SG4 predicts that an Al-for-As substitution in Ni7GaAs2 (space group I4/mmm) (substitution level 1/10) has an electronic density of states near the Fermi level (within about 0.4 eV) of 0.604 states/eV per atom.
GGA-PBEsol gives an In-for-Ga substitution (12-fold site) in LaRhGa5 (space group P4/mmm) (substitution level 1/20) an electronic density of states near the Fermi level (within about 0.4 eV) of 0.348 states/eV per atom.
r²SCAN predicts that half-Heusler MgCuSb (space group F-43m) has an electronic density of states near the Fermi level (within about 0.4 eV) of 0.110 states/eV per atom.
vdW-DF3-opt1 predicts that a neutral Ru vacancy in Ba2TiRuO6 (space group Fm-3m) (40-atom cell) (remark: doubtful: the average over energy may be far from the value at the Fermi level itself, and can even change the other way) has an electronic density of states near the Fermi level (within about 0.4 eV) of 0.513 states/eV per atom.
vdW-DF-cx predicts that an In-for-Au substitution in Sr3Pt7Au2 (space group C2/m) (substitution level 1/6) has an electronic density of states near the Fermi level (within about 0.4 eV) of 0.516 states/eV per atom.
r²SCAN predicts that a Ga-for-Si substitution (5-fold site) in La2VIr4Si3 (space group P-4m2) (substitution level 1/9) has an electronic density of states near the Fermi level (within about 0.4 eV) of 0.585 states/eV per atom, a DOS spin polarization near EF of -6.12 %, a net magnetic moment of the simulation cell (spin only) of 3.487 Bohr magnetons and a highest spin moment of any atom of 0.975 Bohr magnetons.
GGA-PBEsol predicts that a neutral Ti-on-Sn antisite in Zr2TiSn (space group P4/mmm) (32-atom cell) has an electronic density of states near the Fermi level (within about 0.4 eV) of 1.169 states/eV per atom.
MS-PBEl gives Sr2CuS3 (space group Immm) an electronic density of states near the Fermi level (within about 0.4 eV) of 0.117 states/eV per atom.
GGA-PBEsol predicts that Ti4Nb4Mo7Pb (space group Imma) (far configuration) has an electronic density of states near the Fermi level (within about 0.4 eV) of 0.940 states/eV per atom.
HSE gives TiTaCr4 (space group F-43m) an electronic density of states near the Fermi level (within about 0.4 eV) of 0.405 states/eV per atom.
HISS predicts that Y7TaIr6Au2 (space group I4mm) (dopants close together) has an electronic density of states near the Fermi level (within about 0.4 eV) of 0.430 states/eV per atom.
HSE predicts that Ga substituting for Si in NbNiSi (space group P4/nmm) (1 in 8) has an electronic density of states near the Fermi level (within about 0.4 eV) of 0.563 states/eV per atom.